## O vacancy with 2 added H atoms near the amorphous Al₂O₃/amorphous InGa₃Zn₂O₈ interface, distance from interface 1 into the amorphous Al₂O₃: 0.7 Å
TASK results
remark: one site in one model; a metastable level in HSE06; includes a wider rearrangement of the stack; the same calculation in HSE06 missed its lab check
trap energy ET − EV for the +1/0 transition, with respect to the a-InGa₃Zn₂O₈ valence band: 0.32 eV

## Ga vacancy close to the interface between an amorphous HfO₂ layer and the amorphous InGa₃Zn₂O₈ beneath it, distance from interface 1 into the amorphous InGa₃Zn₂O₈: 3.0 Å
DFT-HSE06 results
remark: one site in one model; a metastable level; the glass itself may hold the carrier; the defect moves or rebonds away from this site; includes a wider rearrangement of the stack; this method missed its lab check
trap energy ET − EV for the +1/0 transition, with respect to the a-InGa₃Zn₂O₈ valence band: 0.79 eV